Computed values

Q: What does HSE give for Li₂VI₄ [Cmmm, orthorhombic]?
A: The calculated band-gap energy is 3.8 eV.